monoclinic CsInSe3 (space group Cc)
functional: r²SCAN
m_e*: 0.73 mₑ